crystal, symmetry, method, result
VAsO₄, "P2₁/c, no. 14", r2SCAN, effective mass of holes in a direction inclined at 2° to [101] 4.3 m_e; effective mass of holes in a direction inclined at 11° to [101̄] 13 m_e; hole effective mass along [010] 17 m_e
C₁₅H₉NO₂, "P1̄, no. 2", r²SCAN+rVV10, hole effective mass at 29° from the a axis 3.2 m_e; effective mass of holes in a direction inclined at 20° to [110] 7.8 m_e; hole mass 10° off the ab-plane normal 45 m_e
PtC2N2H8Cl2, P-1, r²SCAN+rVV10, hole effective mass along [010] 0.28 m_e
Pb₂RaP₂, "R3̄m, no. 166", r²SCAN+rVV10, in-plane (ab) hole effective mass 0.33 m_e; mh* along c 0.29 m_e
OsMg₂EuH₈, "P3̄m1, no. 164", r2SCAN, in-plane (ab) hole effective mass 1.7 m_e; mh* along c 46 m_e
Fe₁₀O₁₁F₉, "Pm, no. 6", r²SCAN+U, m*h (∥ [101]) 1.1 m_e; hole effective mass along [010] 14 m_e; m*h (∥ [101̄]) 16 m_e
IrCaTeO₆, "P3̄1c, no. 163", r2SCAN, in-plane (ab) hole effective mass 2.3 m_e
Mn₂SrK₃Cl₉, "P3̄m1, no. 164", r²SCAN+U+rVV10, in-plane (ab) hole effective mass 5.3 m_e
Na2CaCeBr8, P2/m, r²SCAN+rVV10, hole mass 7° off the ab-plane normal 7.7 m_e; hole effective mass at 7° from the a axis 13 m_e
lutetium oxycarbonate, "Fmm2, no. 42", r2SCAN, mh* along c 0.64 m_e; mh* along a 5.5 m_e
CaYAgTe3, P21/m, r²SCAN+rVV10, hole effective mass along [010] 0.19 m_e; mh* (⊥ bc plane) 1.2 m_e; mh* along c 2.8 m_e
AgPSe₄, "P1̄, no. 2", r²SCAN+rVV10, hole mass 16° off the (010) normal 1.1 m_e; hole effective mass at 17° from the a axis 2.6 m_e; effective mass of holes in a direction inclined at 20° to [101] 4.2 m_e
Hg₂K₃SbO₆, "C2/m, no. 12", r2SCAN, mh* along a 1.4 m_e; hole effective mass along [010] 2.8 m_e; effective mass of holes along c* 4.2 m_e
C₂₄H₃₁KN₄O₁₆, "P1̄, no. 2", r²SCAN+rVV10, effective mass of holes in a direction inclined at 21° to [110] 2.0 m_e; m*h (∥ [11̄0]) 4.5 m_e; hole mass 2° off the ab-plane normal 38 m_e
PuLiKCl₆, "P3̄1c, no. 163", r²SCAN+rVV10, in-plane (ab) hole effective mass 15 m_e
Sc₇PtBr₁₂, "R3̄, no. 148", r²SCAN+rVV10, in-plane (ab) hole effective mass 7.5 m_e; mh* along c 9.0 m_e
MnLaBa₂Te₅, "Cmc2₁, no. 36", r²SCAN+rVV10, mh* along c 1.2 m_e; hole effective mass along [010] 2.2 m_e; mh* along a 2.9 m_e
TiIn₂NaBr₆, "P1̄, no. 2", r²SCAN+U+rVV10, hole effective mass at 2° from the a axis 1.6 m_e; effective mass of holes in a direction inclined at 23° to [011̄] 10 m_e; hole mass 12° off the (010) normal 24 m_e
Li2NdGdF8, I-4, r2SCAN, in-plane (ab) hole effective mass 27 m_e; mh* along c 22 m_e
RbBiClF3, C2/m, r2SCAN, hole effective mass along [010] 5.0 m_e; mh* along a 8.6 m_e
Tm₂GeAt₂, "P3̄m1, no. 164", r²SCAN+rVV10, in-plane (ab) hole effective mass 0.48 m_e; mh* along c 4.8 m_e
C₂₄H₃₄N₄NiS₄, "P1̄, no. 2", r²SCAN+rVV10, mh* along a 11 m_e
C3H9B3Cl9N3Si3, R3c, r²SCAN+rVV10, mh* along c 19 m_e
AlGaSe₂, "I4/mcm, no. 140", r2SCAN, in-plane (ab) hole effective mass 0.33 m_e; mh* along c 1.6 m_e
tungsten oxytetrabromide, "I4, no. 79", r²SCAN+rVV10, in-plane (ab) hole effective mass 2.2 m_e; mh* along c 10 m_e
CrLuOS₂, "C2/m, no. 12", r2SCAN, hole effective mass along [010] 0.23 m_e; hole effective mass at 3 degrees from the direction perpendicular to the bc plane 0.35 m_e; hole effective mass mh* at 3° from [001] 6.4 m_e
Nd₂Br₃, "C2/m, no. 12", r²SCAN+rVV10, hole effective mass along [010] 2.2 m_e; effective mass of holes in a direction inclined at 4° to [101̄] 2.8 m_e; hole mass 20° off the ab-plane normal 6.9 m_e
Nd₂B₈O₁₅, "P2/c, no. 13", r2SCAN, mh* along c 1.8 m_e; hole effective mass along [010] 8.2 m_e
SrMgBiI, R-3m, r²SCAN+rVV10, in-plane (ab) hole effective mass 0.61 m_e
Na2Te2O5, C2/c, r2SCAN, mh* along c 0.93 m_e; hole effective mass along [010] 0.98 m_e
Ga₂YBO₆, "C2/c, no. 15", r2SCAN, hole effective mass at 10 degrees from the direction perpendicular to the bc plane 1.6 m_e; hole effective mass mh* at 10° from [001] 3.1 m_e; hole effective mass along [010] 5.3 m_e
GaZnAsS, "R3m, no. 160", r2SCAN, in-plane (ab) hole effective mass 0.29 m_e; mh* along c 2.0 m_e